DFT results

formula  symmetry  case  method  remark  result
AgIr2Mg3  -  thin film exposing the (110) face, film thickness ~11 Å, plane indexed on the ordered lattice, Au replacing the outermost Ag atoms  BEEF-vdW  -  electronic DOS in a window of about ±0.2 eV centered on the Fermi energy 0.432 states/eV per atom
InCo2Ti2  P4/mbm, #127  (101) surface, film 10.7 angstroms in thickness  r²SCAN+rVV10  -  electronic DOS in a window of about ±0.2 eV centered on the Fermi energy 0.789 states/eV per atom
Ni3Si4  R-3m  (10-11) surface, 9.3 Å film  DFT (LDA)  -  electronic DOS in a window of about ±0.2 eV centered on the Fermi energy 0.426 states/eV per atom
CuAg  P4/nmm, #129  (100) surface, film 7.1 angstroms in thickness  r²SCAN+SOC  -  electronic DOS in a window of about ±0.2 eV centered on the Fermi energy 0.332 states/eV per atom
Rb  I4/mmm  -  MS1  -  electronic DOS in a window of about ±0.2 eV centered on the Fermi energy 0.856 states/eV per atom; average v_F 7.897 10⁵ m/s
ZrCoGe  P4/nmm  -  DFT-r2SCAN  -  electronic DOS in a window of about ±0.2 eV centered on the Fermi energy 0.773 states/eV per atom
InAgAu  I4mm, #107  (110) surface, film 6.7 angstroms in thickness  OFR2  doubtful  electronic DOS in a window of about ±0.2 eV centered on the Fermi energy 0.369 states/eV per atom
CaSr4Ba  P4/mmm, #123  (110) surface, film 13.3 angstroms in thickness  r²SCAN+SOC  -  electronic DOS in a window of about ±0.2 eV centered on the Fermi energy 1.385 states/eV per atom
Rh2Ge  Pnma  (100) surface, 5.4 Å film  DFT-r2SCAN  -  electronic DOS in a window of about ±0.2 eV centered on the Fermi energy 0.794 states/eV per atom
TaTi5N6  C2/m, #12  (010) surface, film 4.5 angstroms in thickness  r²SCAN+D3(BJ)-ATM+SOC  -  electronic DOS in a window of about ±0.2 eV centered on the Fermi energy 0.563 states/eV per atom
ordered Hf0.5Ti0.5Ge2  C2/m, #12  -  SOGGA  -  electronic DOS in a window of about ±0.2 eV centered on the Fermi energy 0.534 states/eV per atom
RuW4V5  -  thin film exposing the (101) face, ~9 Å thick ({510} of the parent cubic lattice), outermost V replaced by Ta  DFT-r2SCAN  -  electronic DOS in a window of about ±0.2 eV centered on the Fermi energy 0.826 states/eV per atom
Sc2Ge  P4/nmm, #129  (101) surface, film 10.6 angstroms in thickness  HSE03  -  electronic DOS in a window of about ±0.2 eV centered on the Fermi energy 0.855 states/eV per atom
Al2Co3Mo  P4/mmm, #123  (101) surface, film 13.1 angstroms in thickness  DFT-HSE06  -  electronic DOS in a window of about ±0.2 eV centered on the Fermi energy 0.202 states/eV per atom
PtCo2Fe  P4mm, #99  (110) surface, film 7.4 angstroms in thickness  DFT-r2SCAN  -  electronic DOS in a window of about ±0.2 eV centered on the Fermi energy 0.843 states/eV per atom; spin polarisation of the electronic states near the Fermi level -59.89 %; largest atomic spin magnetic moment 3.178 μB
PdRh2Ti3  P4/mmm, #123  -  HSE12s  -  electronic DOS in a window of about ±0.2 eV centered on the Fermi energy 1.024 states/eV per atom
AuZr  P4/nmm, #129  (001) surface, film 12.6 angstroms in thickness  r²SCAN+SOC  -  electronic DOS in a window of about ±0.2 eV centered on the Fermi energy 0.687 states/eV per atom
ZnCu2Sr2  Immm, #71  -  DFT-HSE06  -  electronic DOS in a window of about ±0.2 eV centered on the Fermi energy 0.434 states/eV per atom
TaZr4S10  C2/m, #12  ultrathin sheet, 2 monolayers  DFT (LDA)  -  electronic DOS in a window of about ±0.2 eV centered on the Fermi energy 0.296 states/eV per atom
ordered Ti2Ga0.5Al0.5N  P-6m2, #187  (11-20) surface, film 4.5 angstroms in thickness  DFT-PBEsol  -  electronic DOS in a window of about ±0.2 eV centered on the Fermi energy 0.594 states/eV per atom
ScLaSe2  R-3m, #166  (11-20) surface, film 15.9 angstroms in thickness  r²SCAN+D3(BJ)+SOC  -  electronic DOS in a window of about ±0.2 eV centered on the Fermi energy 0.651 states/eV per atom
GaAu2Mn  Fm-3m, #225  (110) surface, film 4.5 angstroms in thickness  DFT-r2SCAN  -  electronic DOS in a window of about ±0.2 eV centered on the Fermi energy 0.333 states/eV per atom; largest atomic spin magnetic moment 4.513 μB
InGa2Sn  P4/nmm  (101) surface, 8.2 Å film  DFT-HSE06  -  electronic DOS in a window of about ±0.2 eV centered on the Fermi energy 0.433 states/eV per atom
MoW2Nb  F-43m, #216  (110) surface, film 6.7 angstroms in thickness  DFT-HSE06  -  electronic DOS in a window of about ±0.2 eV centered on the Fermi energy 0.812 states/eV per atom